When Pm-3m YZn(100) on I-42d CaGeN2(001) is calculated with r2SCAN+rVV10, the shortest distance across the interface is 2.21 Å and the interface dipole potential step ΔV is 0.581 eV. When Pm-3m ScAl3(110) on Pnma Ca2SiO4(100) is calculated with r2SCAN+rVV10, the shortest distance across the interface is 1.94 Å and the interface dipole potential step ΔV is 2.40 eV. We ran r2SCAN+rVV10 on I-4 Ni3P(110) on I-42m Cu2HgGeS4(110) and found that its shortest distance across the interface is 2.16 Å and its interface dipole potential step ΔV is -0.697 eV. We ran r2SCAN+rVV10 on cubic ZnS(110) covered by TiAl₃(112) and found that its shortest distance across the interface is 2.42 Å and its interface dipole potential step ΔV is -0.303 eV. When CaMg₂Bi₂(0001) covered by MnGa(110) is calculated with r2SCAN+rVV10, the shortest distance across the interface is 2.65 Å and the interface dipole potential step ΔV is 1.09 eV. When RbNdS₂(101̄4) covered by Ru(0001) is calculated with r2SCAN+rVV10, the shortest distance across the interface is 2.47 Å and the interface dipole potential step ΔV is 2.64 eV. When Pm-3m TmAu(110) on P21/c As2Se3(010) is calculated with r2SCAN+rVV10, the shortest distance across the interface is 2.47 Å and the interface dipole potential step ΔV is -1.23 eV. When CaMg₂Sb₂(0001) covered by LaPd₃(110) is calculated with r2SCAN+rVV10, the shortest distance across the interface is 2.65 Å and the interface dipole potential step ΔV is 0.631 eV. We ran r2SCAN+rVV10 on ScNbO₄(110) covered by Cu(110), lattice match 3 and found that its shortest distance across the interface is 1.92 Å and its interface dipole potential step ΔV is 0.837 eV. We ran r2SCAN+rVV10 on PtF₄(100) covered by Al(111) and found that its shortest distance across the interface is 1.76 Å and its interface dipole potential step ΔV is -5.86 eV. We ran r2SCAN+rVV10 on P63/mmc PtSn(10-11) on Fm-3m CsH(100) and found that its shortest distance across the interface is 1.62 Å and its interface dipole potential step ΔV is 3.71 eV. We ran r2SCAN+rVV10 on HfGeO₄(001) covered by TiC(100) and found that its shortest distance across the interface is 2.01 Å and its interface dipole potential step ΔV is -0.391 eV. When Pm-3m ScAl3(100) on I41/amd HfSiO4(110) is calculated with r2SCAN+rVV10, the shortest distance across the interface is 1.83 Å and the interface dipole potential step ΔV is 0.340 eV. We ran r2SCAN+rVV10 on SbI₃(101̄1) covered by Mo₅Si₃(101) and found that its shortest distance across the interface is 2.73 Å and its interface dipole potential step ΔV is -0.291 eV. When BaCeO₃(010) covered by Ag(100) is calculated with r2SCAN+rVV10, the shortest distance across the interface is 2.40 Å and the interface dipole potential step ΔV is 1.84 eV. We ran r2SCAN+rVV10 on Sc₄C₃(110) covered by Li₂Se(110) and found that its shortest distance across the interface is 2.04 Å. We ran r2SCAN+rVV10 on Nb₃Au(111) covered by PdTe(0001) and found that its shortest distance across the interface is 2.78 Å. When GdVO₄(100) covered by Na(110) is calculated with r2SCAN+rVV10, the shortest distance across the interface is 2.31 Å and the interface dipole potential step ΔV is -1.54 eV. When Ag₂BaSnSe₄(010) covered by CrSb(0001) is calculated with r2SCAN+rVV10, the shortest distance across the interface is 2.48 Å and the interface dipole potential step ΔV is -0.880 eV. We ran r2SCAN+rVV10 on Li₂CN₂(213) covered by Ta₂Ni(211) and found that its shortest distance across the interface is 2.08 Å and its interface dipole potential step ΔV is 1.30 eV. When Se(101̄0) covered by In(101) is calculated with r2SCAN+rVV10, the shortest distance across the interface is 2.62 Å and the interface dipole potential step ΔV is -1.08 eV. When PbSe(110) covered by Pb(110) is calculated with r2SCAN+rVV10, the shortest distance across the interface is 2.94 Å and the interface dipole potential step ΔV is -0.244 eV. When NdAlO₃(112̄0) covered by Nb(110), lattice match 3 is calculated with r2SCAN+rVV10, the shortest distance across the interface is 2.13 Å and the interface dipole potential step ΔV is 1.05 eV. We ran r2SCAN+rVV10 on Pb₂O₃(101̄) covered by Na(110) and found that its shortest distance across the interface is 2.22 Å and its interface dipole potential step ΔV is -1.77 eV.